Calculated properties

According to LAK on r²SCAN geometries, an O atom (bonded to 1 In, 2 Ga and 1 Zn; 3.92 Å from the defect) at interstitial H (charge -1; as a hydroxyl; nearest metals Ga at 2.4 Å, In at 2.6 Å, In at 2.6 Å, Zn at 3.0 Å and Ga at 3.2 Å) in a-InGaZnO₄ cooled at a rate of 270 × 10¹² K/s (remark: such values missed their lab check; a learned potential made the glass; it may ionize in a larger cell; metals trap two of the electrons, and in HSE06 such forms are almost never as stable as charge +1; includes a lasting rearrangement of the glass) has an electric quadrupole coupling constant C_Q of the O-17 nucleus of -2.50 MHz.